Simulation summary

ordered In0.5Al0.5Bi (R3m, No. 160) by PET-MAD-S 1.6 (machine-learned potential) (remark: without LO-TO splitting) => top zone-centre optical mode 296 cm^-1
Al5ZrTaTi (P4/mmm, No. 123) by PET-OMat-S (machine-learned potential) (remark: without LO-TO splitting) => top zone-centre optical mode 310 cm^-1
ZnIr2Sr (R-3m, No. 166) by vdW-DF-cx (remark: without LO-TO splitting) => top zone-centre optical mode 255 cm^-1
Ru2LaSi2N (I4/mmm, No. 139) by r2SCAN (remark: without LO-TO splitting) => top zone-centre optical mode 968 cm^-1